DFT results

1. Ba2Zn7In (No. 115): r2SCAN meta-GGA mean Bader atomic volume of barium 27.0 Å^3, mean Bader atomic volume of zinc 21.1 Å^3, mean Bader atomic volume of indium 26.1 Å^3
2. CaMgPt2Ga (I-4m2): r2SCAN meta-GGA hyperbolic spectral bandwidth Δ(ħω) 0.00 eV, mean imaginary part of the interband dielectric function from 800 to 2500 nm 27
3. NaAg2AcCl6 (No. 146): r2SCAN+rVV10 shifted to the HSE06 gap n(0) 1.80, high-frequency dielectric constant 3.24, refractive index at 589 nm 1.83, birefringence Δn at long wavelengths 0.005, birefringence (λ = 589 nm) 0.004, Abbe number 36
4. AuIrF6 (No. 2): r2SCAN meta-GGA mean Bader atomic volume of gold 19.6 Å^3, mean Bader atomic volume of iridium 11.9 Å^3, mean Bader atomic volume of fluorine 13.7 Å^3
5. Co2SiO4 (No. 74): r2SCAN+U formation energy -2.05 eV per atom [expt.: Co2SiO4 (Pnma): formation enthalpy = -336.2 kcal/mol (298 K)]
6. HoAl (Pbcm): r2SCAN meta-GGA bare plasma frequency ω_pl 2.34 eV, r.m.s. Fermi speed 2.93 ×10⁵ m/s, resistivity–mean free path product (ρλ) 28.7 ×10⁻¹⁶ Ω m², minimum plasma frequency 1.69 eV, maximum plasma frequency 3.00 eV, ρλ product along the best axis 18.8 ×10⁻¹⁶ Ω m²
7. MnSiO3 (No. 88): r2SCAN+U K/G 2.26, longitudinal elastic wave velocity (v_l) 7.86 km/s, shear-wave speed c_s 4.14 km/s, v_m 4.63 km/s, T_D 638 K, κ_min 1.9 W/m·K
8. Sr2Ag2Au (C2/m): r2SCAN meta-GGA Fermi-level DOS projected onto Sr 4d orbitals (per eV per Sr atom) 0.58, Fermi-level DOS projected onto Ag 4d orbitals (per eV per Ag atom) 0.028, Fermi-level DOS projected onto Au 5d orbitals (per eV per Au atom) 0.044